Simulation summary

AbA–BcB stacking of bilayer WSSe with its S-W-Se sheets in S-to-S contact, out-of-plane pressure of 4 GPa, stacking labeled bottom to top, anions in uppercase | r2SCAN+rVV10 (remark: not checked against measurements) | valence band maximum relative to the vacuum above (at Γ) -4.534 eV | share of the valence band maximum on layer 1 from the bottom 46 % | share of the valence band maximum on layer 2 from the bottom 54 % | conduction band minimum relative to the vacuum above (at K) -3.634 eV | share of the conduction band minimum on layer 1 from the bottom 100 % | share of the conduction band minimum on layer 2 from the bottom 0.00 %
stack of two α-In₂Se₃-type In₂S₃ quintuple layers in the AcBbA BcCaB configuration with their tetrahedrally coordinated sides toward the van der Waals gap, biaxial strain of -2%, stacking sequence read from the bottom up, capital letters denote anions | rev-vdW-DF2 with spin-orbit coupling (remark: not checked against measurements; a layer's own planes slip at some shifts, so it may keep its form only by symmetry) | valence band maximum relative to the vacuum above (at Γ) -7.066 eV | share of the valence band maximum on layer 1 from the bottom 8 % | share of the valence band maximum on layer 2 from the bottom 92 % | conduction band minimum relative to the vacuum above (at Γ) -6.155 eV | share of the conduction band minimum on layer 1 from the bottom 49 % | share of the conduction band minimum on layer 2 from the bottom 51 %
parallel bilayer of ZnBr₂ in the CdI₂ structure on HfSe₂, stacking AbC–BcA, stacking listed bottom to top, anions in uppercase, layers strained to a common in-plane lattice constant | r2SCAN+rVV10 (remark: not checked against measurements) | valence band maximum relative to the vacuum above (at Γ) -5.822 eV | share of the valence band maximum on layer 1 from the bottom 100 % | share of the valence band maximum on layer 2 from the bottom 0.00 % | conduction band minimum relative to the vacuum above (at M) -4.929 eV | share of the conduction band minimum on layer 1 from the bottom 100 % | share of the conduction band minimum on layer 2 from the bottom 0.00 %
SnS-type SnGeSSe monolayer with Ge and Se on top and Sn and S on the bottom, relaxed from a polar initial structure | PBEsol (remark: not checked against measurements) | valence band maximum relative to the vacuum above -4.622 eV | conduction band minimum relative to the vacuum above -3.633 eV
single-layer HfOCl₂ with the NbOI₂-type structure, relaxed from a polar initial structure | PBEsol (remark: not checked against measurements; it has no polar well) | valence band maximum relative to the vacuum above -6.928 eV | conduction band minimum relative to the vacuum above -4.523 eV
bilayer of GaSe-type Ga2SeTe (Se-Ga-Ga-Te from the bottom) on ZrSe2 in AbC BaaB stacking, stacking listed bottom to top, anions in uppercase, layers strained to a common in-plane lattice constant | rev-vdW-DF2 (remark: not checked against measurements; rough, as the gap is nearly or fully closed) | valence band maximum relative to the vacuum above -4.955 eV | conduction band minimum relative to the vacuum above -4.923 eV
ZrS₂-supported SnSSe layer (S-Sn-Se bottom to top) in AbC AbC registry, stacking listed bottom to top, anions in uppercase, layers strained to a common in-plane lattice constant | HSE06 on r2SCAN+rVV10 geometries (remark: not checked against measurements) | valence band maximum relative to the vacuum above (at Γ) -6.488 eV | share of the valence band maximum on layer 1 from the bottom 0.00 % | share of the valence band maximum on layer 2 from the bottom 100 % | conduction band minimum relative to the vacuum above (at M) -4.912 eV | share of the conduction band minimum on layer 1 from the bottom 45 % | share of the conduction band minimum on layer 2 from the bottom 55 %
a bilayer of PtSSe (Se-Pt-S from the bottom) on GaS in AbbA BaC stacking, sites lettered from the bottom, anions in capitals, strained to a common lattice | LDA (remark: not checked against measurements) | valence band maximum relative to the vacuum above -6.476 eV | conduction band minimum relative to the vacuum above -5.027 eV